Computed values

amorphous phase of InGaZnO4 (3 K/ps quench), O atom (of a hydroxyl; neighbours In at 2.18 Å (which has 5 O), In at 2.26 Å (4 O); H at 0.975 Å; 0.98 Å from the defect) at interstitial H (charge -1; as a hydroxyl; nearest metals Ga at 2.4 Å, In at 2.5 Å, Zn at 2.6 Å, In at 2.6 Å and Ga at 3.5 Å) by r2SCAN ΔSCF (remark: a learned potential made the glass; metals trap two of the electrons, and in HSE06 such forms are almost never as stable as charge +1; includes a lasting rearrangement of the glass; without the cell's charged background, about 0.2 eV higher per unit of positive charge) → EB(O 1s) − ⟨EB(O 1s, defect-free film)⟩ 0.40 eV